Simulation summary

crystal  case  theory  remark  ECoN in cation layer 7 (numbered from the positive face of the polarization)  ECoN in cation layer 8 (numbered from the positive face of the polarization)
free-standing (101) slab of polar orthorhombic (Pca21) ZrO2 with 8 cation layers  polar axis c, with 3 HCl taken up on each face per 37 Å² cell  r²SCAN+rVV10  not checked against measurements; it may have no barrier to the lower form; only metastable  6.6  6.1